DFT results

Formula; Space group; Case; Functional; Remark; Result
monazite-type SrSeO4; -; Ba_Sr defect, on 1 of 4 sublattice sites; HSE; -; "calculated largest gap near EF 6.057 eV; calculated energy gap between occupied and unoccupied states 6.057 eV"
RuIr2Co2; No. 164; -; SevenNet-l3i5 (machine-learned potential); -; mean atomic volume 13.1 Å³ per atom
K2RbTlCd2Si2S8; No. 16; -; HSE; -; formation enthalpy -0.94 eV/atom
SrGa4O7; No. 15; Ti_Ga defect (site 1 of 2), on 1 of 8 sublattice sites; mBEEF; doubtful: it includes the strain energy of another functional's geometry; energy of substitution -1.97 eV
Mg2GaAl2(1 0 0) surface; No. 10; t_film = 13.0 Å; vdW-DF; doubtful: it includes the strain energy of another functional's geometry; surface energy γ 0.74 J/m2
Cu2Ga2SeTe3; No. 5; Zn_Ga defect, on 1 of 8 sublattice sites; SevenNet-0 (machine-learned potential); -; energy of substitution -0.05 eV
Co3AuSb12; No. 148; neutral Au_Sb defect (next to 2 Co), calculated in a cell of 32 atoms; r²SCAN; -; maximum host-atom displacement 0.253 Å
VMoC(11-20) surface; No. 156; t_film = 5.9 Å; optB88-vdW; doubtful: it includes the strain energy of another functional's geometry; surface energy γ 3.55 J/m2
Be2Sn2P3As; No. 5; Si_Sn defect, on 1 of 12 sublattice sites; DD-PBE0; -; "calculated largest gap near EF 1.328 eV; calculated energy gap between occupied and unoccupied states 1.328 eV"
Ga7Al3; P-1; Sn substituting for Ga (site 4 of 4), 1 in 28; SOGGA; doubtful: it includes the strain energy of another functional's geometry; energy of substitution 0.23 eV
MgSc5Cu6; Immm; -; HSE; -; formation enthalpy -0.25 eV/atom
GeO; -; As_O defect in a sheet, x_As = 25%; GGA-PBEsol; doubtful; E_vac − EF 3.99 eV